Simulation summary

* zinc-blende SiGe in F-43m, +2.4% biaxial strain in the (110) plane, other dimensions held: DFT-r2SCAN nearest-neighbor distance averaged over all atoms 2.428 Å, smallest first-neighbour distance of germanium 2.428 Å, maximum distance from Ge to its first-shell neighbors 2.450 Å
* Te2O2I7Br in P1, on the lattice of W2O2I7Br: rVV10 nearest-neighbor distance averaged over all atoms 2.593 Å, avg. NN distance at the Te site (2 neighbors) 2.133 Å
* rhombohedral PbTiO$_3$ in R3m, cell parameters taken from PbHfO$_3$: DFT-PBEsol nearest-neighbor distance averaged over all atoms 1.975 Å, avg. NN distance at the Ti site (6 neighbors) 2.075 Å
* Zr3TaC in Pm-3m, on the lattice of Ti3TaC: DFT-r2SCAN nearest-neighbor distance averaged over all atoms 2.282 Å, avg. NN distance at the Zr site (2 neighbors) 2.108 Å
* cubic ordered FrBa$_{0.5}$Sr$_{0.5}$F$_3$ in Fm$\bar{3}$m, ε$_{biax}$ = +2% in the (111) plane, all other strains zero: DFT-HSE06 nearest-neighbor distance averaged over all atoms 2.664 Å, smallest first-neighbour distance of francium 3.513 Å, maximum distance from Fr to its first-shell neighbors 3.571 Å
* cubic V$_2$MoCr in Fm$\bar{3}$m, uniaxially strained by +1.5% along [110], zero transverse strain: DFT-r2SCAN nearest-neighbor distance averaged over all atoms 2.580 Å, smallest first-neighbour distance of vanadium 2.579 Å, maximum distance from V to its first-shell neighbors 2.610 Å
* rhombohedral Mg$_2$AsH in R$\bar{3}$m, cell parameters taken from Mg$_2$PH: DFT-r2SCAN nearest-neighbor distance averaged over all atoms 1.969 Å, avg. NN distance at the As site (6 neighbors) 2.587 Å
* hexagonal MgLu$_2$N in P6$_3$/mmc, cell parameters taken from MgSc$_2$N: DFT-r2SCAN nearest-neighbor distance averaged over all atoms 2.518 Å, avg. NN distance at the Lu site (3 neighbors) 2.281 Å
* NiAuBi3 in P21/m, +4.5% shear strain between [010] and [001]: DFT-r2SCAN nearest-neighbor distance averaged over all atoms 2.736 Å, smallest first-neighbour distance of nickel 2.600 Å, maximum distance from Ni to its first-shell neighbors 2.861 Å
* LuCoZn in Imma, on the lattice of ScCoZn: DFT-PBEsol nearest-neighbor distance averaged over all atoms 2.556 Å, avg. NN distance at the Lu site (16 neighbors) 2.936 Å
* orthorhombic SrO$_2$ in Pna2$_1$, cell parameters taken from CaO$_2$: DFT-r2SCAN nearest-neighbor distance averaged over all atoms 1.738 Å, avg. NN distance at the Sr site (8 neighbors) 2.435 Å
* rhombohedral CdHfN$_2$ in R$\bar{3}$m, cell parameters taken from ZnHfN$_2$: DFT-r2SCAN nearest-neighbor distance averaged over all atoms 1.982 Å, avg. NN distance at the Cd site (2 neighbors) 1.929 Å
* tetragonal ZnSeO$_4$ in I4$_1$/a, cell parameters taken from ZnMoO$_4$: r²SCAN+rVV10 nearest-neighbor distance averaged over all atoms 1.751 Å, avg. NN distance at the Se site (4 neighbors) 1.669 Å
* tetragonal CdGa$_2$O$_4$ in P$\bar{4}$2m, ε$_{biax}$ = +2.4% in the (001) plane, all other strains zero: DFT-r2SCAN nearest-neighbor distance averaged over all atoms 1.921 Å, smallest first-neighbour distance of oxygen 1.871 Å, maximum distance from O to its first-shell neighbors 1.871 Å
* LiY2AuO2Te2 in P-4m2, on the lattice of LiLa2AuO2Te2: DFT-r2SCAN nearest-neighbor distance averaged over all atoms 2.592 Å, avg. NN distance at the Y site (4 neighbors) 2.326 Å
* orthorhombic Si$_2$CSn in Fmm2, ε$_{biax}$ = +3% in the (010) plane, all other strains zero: DFT-r2SCAN nearest-neighbor distance averaged over all atoms 2.025 Å, smallest first-neighbour distance of tin 2.289 Å, maximum distance from Sn to its first-shell neighbors 2.289 Å